Within r2SCAN+rVV10, a neutral Cr interstitial in CrAlSe3 [Cmc21] (30-atom cell, from the pure elements) is found to have an E_form of 0.64 eV.
A neutral In_i center in In3Ga3AlSb7 [Cm] (42-site supercell, all Δμ = 0 relative to the elemental phases) was studied in HSE06 (remark: doubtful: it includes the strain energy of another functional's geometry), where its E_form equals 1.87 eV.
Within PBEsol, a neutral V_P center in KBPO4F [Cc] (48-site supercell, all Δμ = 0 relative to the elemental phases) is found to have an E_form of 11.44 eV.
A neutral V_Cu center (site 3 of 3) in Rh3Cu5 [R-3m] (Rh-rich case, periodic cell with 32 atoms) was studied in PBEsol, where its E_form equals 1.50 eV.
A neutral V_C center (next to 5 Hf and 1 Zr) in HfZrCN [P4mm] (48-site supercell, all Δμ = 0 relative to the elemental phases) was studied in r2SCAN+SOC (remark: doubtful: it includes the strain energy of another functional's geometry), where its E_form equals 2.10 eV.
A neutral Sn vacancy (site 2 of 3) in Ti2Sn3SSe9 [P1] (30-atom cell, from the pure elements) was studied in rVV10, where its E_form equals 2.54 eV.
Within r2SCAN+SOC, a neutral V_Zn center in SrMg8Zn4 [C2/m] (26-site supercell, all Δμ = 0 relative to the elemental phases) (remark: doubtful: it includes the strain energy of another functional's geometry) is found to have an E_form of 1.13 eV.
A neutral V_In center (site 1 of 2) in CaIn6Ga [P4/mmm] (32-site supercell, all Δμ = 0 relative to the elemental phases) was studied in PET-OMat-S (machine-learned potential), where its E_form equals 0.54 eV.
A neutral Ba vacancy (site 2 of 2) in Ba3PbSn2O9 [P-3m1] (30-atom cell, from the pure elements) was studied in MACE-MPA-0 (machine-learned potential), where its E_form equals 8.52 eV.
Within MACE-MPA-0 (machine-learned potential), a neutral V_Hf center in HfMnIr2Co2Al2 [P-4m2] (32-site supercell, all Δμ = 0 relative to the elemental phases) is found to have an E_form of 3.47 eV.
Within PBEsol, a neutral Na-on-Sr antisite in NaSr2Ta3O9 [P-3m1] (30-atom cell, from the pure elements) is found to have an E_form of 1.31 eV.
Within LDA, a neutral In-on-Sn antisite (next to 3 Ag, 3 In and 6 Sn) in Ag3In7Sn2 [P3m1] (36-atom cell, from the pure elements) (remark: doubtful: it includes the strain energy of another functional's geometry) is found to have an E_form of -0.05 eV.
Within PBEsol, a neutral Sr_Li center in Li2SrSnSe4 [I-42m] (32-site supercell, all Δμ = 0 relative to the elemental phases) is found to have an E_form of -0.19 eV.
Within PBEsol, a neutral V_Na center in Na3NbSe4 [I-43m] (32-site supercell, all Δμ = 0 relative to the elemental phases) is found to have an E_form of 2.58 eV.
A neutral V_Rh center in Rh2Pt [I4/mmm] (Pt-rich case, periodic cell with 27 atoms) was studied in r²SCAN, where its E_form equals 1.37 eV.
Within PET-OMAD-S (machine-learned potential), a neutral V_N center (next to 3 Sc and 3 Y) in YSc2AlN4 [R-3m] (32-site supercell, all Δμ = 0 relative to the elemental phases) is found to have an E_form of 4.07 eV.
Within PBEsol, a neutral V_N center (site 1 of 4) in ordered Y3Sc0.5Al0.5N4 [P2/m] (32-site supercell, all Δμ = 0 relative to the elemental phases) is found to have an E_form of 2.77 eV.
A neutral Pt_Au center (site 1 of 2) in YPtAu2 [I-4m2] (36-site supercell, all Δμ = 0 relative to the elemental phases) was studied in HSE06 (remark: doubtful: it includes the strain energy of another functional's geometry), where its E_form equals -0.79 eV.
A neutral V_O center (next to 1 H and 1 S) in H2ZnSO5 [C2/c] (36-site supercell, all Δμ = 0 relative to the elemental phases) was studied in HSE06, where its E_form equals 3.06 eV.
Within r²SCAN, a neutral V_Cr center in CrSnO2 [R-3m] (28-site supercell, all Δμ = 0 relative to the elemental phases) is found to have an E_form of 5.14 eV.
A neutral V_Ru center in Sr2RuCoO6 [C2/m] (40-site supercell, all Δμ = 0 relative to the elemental phases) was studied in PBEsol (remark: doubtful), where its E_form equals 3.79 eV.
A neutral V_Sb center in Zr2Ni4GaSb [P-3m1] (32-site supercell, all Δμ = 0 relative to the elemental phases) was studied in MACE-MPA-0 (machine-learned potential), where its E_form equals 3.12 eV.
Within r²SCAN, a neutral Ta-on-Mo antisite in Ta7Mo [Pmmm] (32-atom cell, Mo-rich) is found to have an E_form of 0.50 eV.
Within PET-MAD-S 1.6 (machine-learned potential), a neutral Ga vacancy (site 2 of 3) in InGa3As4 [P3m1] (32-atom cell, from the pure elements) is found to have an E_form of 3.60 eV.